Calculated properties

SnSSe [I41md], ε_[110] = +1%, uniaxial | GGA-PBEsol | energy relative to the unstrained cell 0.338 meV/atom | uniaxial stress, positive in tension 0.442 GPa
body-centered cubic Ba, under biaxial strain of +3% in the (001) plane, other dimensions fixed | PET-OMat-S (machine-learned potential) | energy relative to the unstrained cell 6.474 meV/atom | mean in-plane stress, positive in tension 0.487 GPa
beta-AgAlO2, ε_[001] = +3%, uniaxial | r²SCAN | energy relative to the unstrained cell 4.353 meV/atom | uniaxial stress, positive in tension 3.883 GPa
InAlPAs [Pmm2], ε_[001] = -0.75%, uniaxial | LDA | energy relative to the unstrained cell 0.266 meV/atom | uniaxial stress, positive in tension -0.453 GPa
Cr3Si [Pm-3n], -3.6% biaxial strain in the (110) plane | PET-OMat-S (machine-learned potential) | energy relative to the unstrained cell 49.36 meV/atom | mean in-plane stress, positive in tension -20.30 GPa
CsPb2F5 [I4/mmm], ε_[100] = -1.6%, uniaxial | WC | energy relative to the unstrained cell 1.057 meV/atom | uniaxial stress, positive in tension -1.085 GPa
ZnBeSe2 [I-42d], strained +4.5% in shear between [110] and [001] | r²SCAN | energy relative to the unstrained cell 6.710 meV/atom | shear stress 2.415 GPa
Bi2O2Se [I4/mmm], -3% (110) biaxial strain | WC | energy relative to the unstrained cell 20.16 meV/atom | mean in-plane stress, positive in tension -6.179 GPa
ordered Sn0.75Ge0.25O2 [P-4m2], under biaxial strain of +2% in the (110) plane, other dimensions fixed | GGA-PBEsol | energy relative to the unstrained cell 10.50 meV/atom | mean in-plane stress, positive in tension 6.232 GPa
ordered Ge0.25Si0.75 [P3m1], +2.4% (0001) biaxial strain | GFN1-xTB (tight binding) | energy relative to the unstrained cell 13.28 meV/atom | mean in-plane stress, positive in tension 3.743 GPa
GaAl2B2N5 [R3m], -2.25% (0001) biaxial strain | GGA-PBEsol | energy relative to the unstrained cell 15.74 meV/atom | mean in-plane stress, positive in tension -13.00 GPa
Ga5AlN6 [Cmmm], +2% biaxial strain in the (001) plane, other dimensions held | GGA-PBEsol | energy relative to the unstrained cell 11.52 meV/atom | mean in-plane stress, positive in tension 9.444 GPa
InGa2AlP4 [P-4m2], +0.5% (001) biaxial strain | SevenNet-0 (machine-learned potential) | energy relative to the unstrained cell 0.350 meV/atom | mean in-plane stress, positive in tension 0.509 GPa
Y2O2Se [P-3m1], +1.2% (0001) biaxial strain | PET-OMat-S (machine-learned potential) | energy relative to the unstrained cell 3.136 meV/atom | mean in-plane stress, positive in tension 2.325 GPa
ZnAlBO4 [I-4], -0.8% (001) biaxial strain | PET-OMAD-S (machine-learned potential) | energy relative to the unstrained cell 0.689 meV/atom | mean in-plane stress, positive in tension -1.358 GPa
ordered Si0.5Sn0.5 [P-6m2], under biaxial strain of +2% in the (0001) plane, other dimensions fixed | r²SCAN | energy relative to the unstrained cell 10.59 meV/atom | mean in-plane stress, positive in tension 2.997 GPa